First-principles data

According to vdW-DF3-opt2, the (001) surface of CrB-type SrGe (Cmcm) (10.3 Å film) has a DOS within ~0.2 eV of E_F of 0.418 states/eV per atom.

According to DFT-HSE06, Al1 La1 Zn1(110) surface (No. 12) (film thickness 7.9 Å) has a DOS within ~0.2 eV of E_F of 0.585 states/eV per atom.

At the DFT-r2SCAN level, Co1 Cu3 Ti4(100) surface (No. 107) (film thickness 10.7 Å) shows a DOS within ~0.2 eV of E_F of 0.796 states/eV per atom.

According to DFT-r2SCAN, Au2 In1 Mg3(110) surface (No. 26) (film thickness 7.9 Å) (remark: doubtful) has a DOS within ~0.2 eV of E_F of 0.348 states/eV per atom.

At the r²SCAN+rVV10 level, Ni1 P1 S1(110) surface (No. 14) (film thickness 7.7 Å) shows a DOS within ~0.2 eV of E_F of 0.410 states/eV per atom.

At the DFT-HSE06 level, Pb1 Te3 (No. 129) shows a DOS within ~0.2 eV of E_F of 0.417 states/eV per atom.

At the HISS level, Fe4 Ni1 Pd4(001) surface (No. 139) (film thickness 7.2 Å) (remark: doubtful: the run may have ended in a false, metastable or unconverged electronic or spin state) shows a DOS within ~0.2 eV of E_F of 0.269 states/eV per atom and a near-E_F spin polarization of -17.09 %.

At the DFT-r2SCAN level, Hf5 Sb2 Sn1(101) surface (No. 140) (film thickness 7.5 Å) shows a DOS within ~0.2 eV of E_F of 0.896 states/eV per atom.

At the DFT-PBEsol level, Al1 La1 Mg1 Pd2(100) surface (No. 129) (film thickness 10.7 Å) shows a DOS within ~0.2 eV of E_F of 0.618 states/eV per atom.

At the DFT-r2SCAN level, Ca1 In2 Pd4(101) surface (No. 140) (film thickness 11.6 Å) shows a DOS within ~0.2 eV of E_F of 0.431 states/eV per atom.

According to r²SCAN+SOC, the (10-10) surface of NbMo6 (R-3) (3.4 Å film) has a DOS within ~0.2 eV of E_F of 1.219 states/eV per atom.

According to mBEEF, Fe1 Ga2 Ir3(101) surface (No. 123) (film thickness 11.4 Å) has a DOS within ~0.2 eV of E_F of 0.423 states/eV per atom, a near-E_F spin polarization of -17.46 % and a maximum atom-resolved spin moment of 3.331 μ_B.

According to r²SCAN+rVV10, Co2 Rh7(0001) surface (No. 162) (film thickness 12.8 Å) (remark: not the ground state) has a DOS within ~0.2 eV of E_F of 1.109 states/eV per atom, a near-E_F spin polarization of -4.08 % and a maximum atom-resolved spin moment of 2.301 μ_B.

At the TASK level, Co2 Ni1 Si5 Ta1 (No. 156) shows a DOS within ~0.2 eV of E_F of 0.179 states/eV per atom.

According to DFT-PBEsol, Au1 Ir1 Ti4 (No. 123) has a DOS within ~0.2 eV of E_F of 0.499 states/eV per atom.

At the DFT-r2SCAN level, Ni6 Se1 Sn1 Te1 (No. 107) shows a DOS within ~0.2 eV of E_F of 0.638 states/eV per atom.

At the DFT-PBEsol level, Ag1 Pd3(311) surface (No. 221) (film thickness 10.6 Å) shows a DOS within ~0.2 eV of E_F of 1.175 states/eV per atom.

According to DFT-r2SCAN, Hf1 Si4 Ti3(110) surface (No. 26) (film thickness 8.3 Å) has a DOS within ~0.2 eV of E_F of 0.657 states/eV per atom.

According to DFT-HSE06, the (001) surface of AuCuIn (I4/mmm) (13.6 Å film) has a DOS within ~0.2 eV of E_F of 0.279 states/eV per atom.

According to r²SCAN+rVV10, Mn2TiSe4 (Cm) has a DOS within ~0.2 eV of E_F of 0.272 states/eV per atom, a near-E_F spin polarization of 85.83 % and a maximum atom-resolved spin moment of 4.428 μ_B.

At the MS-B86bl level, B1 AmP(001) surface (film thickness 11.2 Å) shows a DOS within ~0.2 eV of E_F of 1.621 states/eV per atom, a near-E_F spin polarization of 99.96 % and a maximum atom-resolved spin moment of 6.213 μ_B.

According to DFT-r2SCAN, Ge1 Pd1 Pt1(11-20) surface (No. 156) (film thickness 4.1 Å) (remark: doubtful) has a DOS within ~0.2 eV of E_F of 0.591 states/eV per atom.

According to r²SCAN+rVV10, α-MoB2(11-20) surface (No. 191) (film thickness 7.5 Å) has a DOS within ~0.2 eV of E_F of 0.640 states/eV per atom.

At the DFT-HSE06 level, C2 Sc2 V1(010) surface (No. 15) (film thickness 4.8 Å) shows a DOS within ~0.2 eV of E_F of 0.670 states/eV per atom.